| Formula | Space group | Method | Remark | Heat of formation [eV/atom] |
|---|---|---|---|---|
| Ba2HFCl2 | P-4m2, tetragonal | PBEsol | - | -2.5 |
| ZrYBa2O6 | C2/m, monoclinic | optB86b-vdW | doubtful: it includes the strain energy of another functional's geometry | -3.3 |
| Ru3AlTa | Cmcm, orthorhombic | MS-PBEl | - | -0.4 |
| RuHfSc4 | P4/mmm, tetragonal | HSE06 | - | -0.3 |
| Zn3HgS2Te2 | P3m1, trigonal | LDA | doubtful: it includes the strain energy of another functional's geometry | -0.4 |
| NbHfC2 | P4/mmm, tetragonal | r²SCAN | doubtful: it includes the strain energy of another functional's geometry | -0.9 |
| ZnCu4Sc | F-43m, cubic | PET-OMat-S (machine-learned potential) | - | -0.2 |
| Zn3Sc2Ge | R-3m, rhombohedral | OFR2 | - | -0.4 |
| In3CuBa | Pm-3m, cubic | AM05 | - | -0.1 |
| GaLiSSe | R3m, rhombohedral | HSE06+D3(BJ) | - | -0.8 |
| InAl3Sb4 | P3m1 | SevenNet-l3i5 (machine-learned potential) | - | -0.1 |
| PdCu4La | F-43m, cubic | vdW-DF2 | doubtful: it includes the strain energy of another functional's geometry | -0.3 |